Within r2SCAN+rVV10, Rb2HfSe3 (Cmcm, no. 63) is found to have a distance between the nearest hafnium and selenium atoms of 2.45 angstrom and a distance between the nearest rubidium and selenium atoms of 3.43 angstrom.